DFT results

crystal & case & theory & remark & result \\
\hline
adlayer of dmap on Ni/Si-terminated NiSi(111) & 1.54 nm² cell, dmap: 1-dimethylamino-2-propoxide & rev-vdW-DF2 & not checked against measurements & adsorbate formation energy, averaged over the adlayer at 0.6/nm², with respect to CH4(g), H2O(g), NH3(g) and H2(g) 2.42 eV; adsorbate formation energy, averaged over the adlayer at 1.3/nm², with respect to CH4(g), H2O(g), NH3(g) and H2(g) 2.53 eV; adsorbate formation energy, averaged over the adlayer at 1.9/nm², with respect to CH4(g), H2O(g), NH3(g) and H2(g) 2.62 eV; adsorbate formation energy, averaged over the adlayer at 2.6/nm², with respect to CH4(g), H2O(g), NH3(g) and H2(g) 2.62 eV; adsorbate formation energy, averaged over the adlayer at 3.9/nm², with respect to CH4(g), H2O(g), NH3(g) and H2(g) 3.17 eV \\
NH2 adlayer/HfSi(210) (Si-terminated, b < c < a) & lateral cell area: 1.07 nm² & r2SCAN+rVV10//rev-vdW-DF2 & not checked against measurements & E_f per adsorbate at 0.9 nm⁻² (average, referenced to NH3(g) and H2(g)) -0.86 eV; E_f per adsorbate at 3.7 nm⁻² (average, referenced to NH3(g) and H2(g)) -0.85 eV; E_f per adsorbate at 5.6 nm⁻² (average, referenced to NH3(g) and H2(g)) -0.79 eV; E_f per adsorbate at 7.5 nm⁻² (average, referenced to NH3(g) and H2(g)) -0.72 eV; E_f per adsorbate at 11.2 nm⁻² (average, referenced to NH3(g) and H2(g)) -0.46 eV; E_f per adsorbate at 15.0 nm⁻² (average, referenced to NH3(g) and H2(g)) -0.12 eV \\
CHC adlayer on the Ru(10-15) surface & lateral cell area: 1.35 nm² & optB88-vdW//rev-vdW-DF2 & at best metastable in rev-vdW-DF2 & E_f per adsorbate at 10.3 nm⁻² (average, referenced to CH4(g) and H2(g)) 2.46 eV \\
adlayer of dmap on Si-terminated NiSi2(111) & 1.54 nm² cell, dmap: 1-dimethylamino-2-propoxide & r2SCAN+rVV10//rev-vdW-DF2 & not checked against measurements & adsorbate formation energy, averaged over the adlayer at 4.6/nm², with respect to CH4(g), H2O(g), NH3(g) and H2(g) 4.00 eV \\
Ti/C54-TiSi2(111) adlayer system with atomic Ti on the Si termination & lateral cell area: 1.36 nm² & RPBE//rev-vdW-DF2 & not checked against measurements; lies above a mixture of thinner and denser layers in rev-vdW-DF2; the program warned about an electronic state & adsorbate formation energy averaged over the layer, 4.4 nm⁻², taking Ti(s) as the zero of energy for Ti -0.15 eV \\
F adlayer on the Si-terminated TaSi2(10-12) surface & lateral cell area: 1.53 nm² & r2SCAN+rVV10//rev-vdW-DF2 & not checked against measurements; the surface itself rearranges & average formation energy per adsorbate at a coverage of 9.8 nm⁻², relative to gas-phase F2 -4.15 eV; average formation energy per adsorbate at a coverage of 11.8 nm⁻², relative to gas-phase F2 -4.11 eV \\
IrSi(011) (Si termination, axes b < a < c) with a N(CH3)2 adlayer & lateral cell area: 1.57 nm² & r2SCAN+rVV10//rev-vdW-DF2 & not checked against measurements; a forced packing, past saturation & average formation energy ΔE_form per adsorbed species at 5.7 adsorbates/nm², with gaseous CH4, NH3 and H2 as references 1.38 eV \\
NH adlayer on the Mo(111) surface & lateral cell area: 1.2 nm² & RPBE//rev-vdW-DF2 & the surface itself rearranges & E_f per adsorbate at 9.2 nm⁻² (average, referenced to NH3(g) and H2(g)) -0.31 eV; E_f per adsorbate at 11.6 nm⁻² (average, referenced to NH3(g) and H2(g)) -0.20 eV; E_f per adsorbate at 12.5 nm⁻² (average, referenced to NH3(g) and H2(g)) -0.10 eV; E_f per adsorbate at 17.5 nm⁻² (average, referenced to NH3(g) and H2(g)) 0.28 eV; E_f per adsorbate at 19.1 nm⁻² (average, referenced to NH3(g) and H2(g)) 0.41 eV \\
CN adlayer on the Cu(111) surface & lateral cell area: 0.9 nm² & optB88-vdW//rev-vdW-DF2 & the surface itself rearranges; at best metastable in rev-vdW-DF2 & average formation energy ΔE_form per adsorbed species at 6.7 adsorbates/nm², with gaseous CH4, NH3 and H2 as references 2.78 eV \\
H-adatom-covered TiSi(210) (Si-terminated, axes b < c < a) & lateral cell area: 0.97 nm² & rev-vdW-DF2 & not checked against measurements & average formation energy per adsorbate at a coverage of 14.4 nm⁻², relative to gas-phase H2 -0.12 eV; average formation energy per adsorbate at a coverage of 16.4 nm⁻², relative to gas-phase H2 -0.10 eV; average formation energy per adsorbate at a coverage of 20.5 nm⁻², relative to gas-phase H2 -0.08 eV; average formation energy per adsorbate at a coverage of 23.6 nm⁻², relative to gas-phase H2 -0.07 eV \\
adlayer of IrCp on Al/Ir-terminated IrAl(110) & lateral cell area: 1.79 nm² & RPBE//rev-vdW-DF2 & not checked against measurements & E_f per adsorbate at 0.6 nm⁻² (average, referenced to Ir(s), CH4(g) and H2(g)) 6.43 eV; E_f per adsorbate at 1.1 nm⁻² (average, referenced to Ir(s), CH4(g) and H2(g)) 6.40 eV; E_f per adsorbate at 1.7 nm⁻² (average, referenced to Ir(s), CH4(g) and H2(g)) 6.48 eV; E_f per adsorbate at 2.2 nm⁻² (average, referenced to Ir(s), CH4(g) and H2(g)) 6.53 eV; E_f per adsorbate at 2.8 nm⁻² (average, referenced to Ir(s), CH4(g) and H2(g)) 6.79 eV; E_f per adsorbate at 3.4 nm⁻² (average, referenced to Ir(s), CH4(g) and H2(g)) 7.03 eV \\
CH adlayer on the Si-terminated NbSi2(10-12) surface & lateral cell area: 1.53 nm² & RPBE//rev-vdW-DF2 & not checked against measurements; the surface itself rearranges & E_f per adsorbate at 7.8 nm⁻² (average, referenced to CH4(g) and H2(g)) 1.62 eV; E_f per adsorbate at 9.8 nm⁻² (average, referenced to CH4(g) and H2(g)) 1.73 eV; E_f per adsorbate at 10.4 nm⁻² (average, referenced to CH4(g) and H2(g)) 1.77 eV \\